Simulation summary

Cu2ZnSi2 (C2/m) by r²SCAN → mean distance from the Cu site to its 9 nearest neighbours 2.512 Å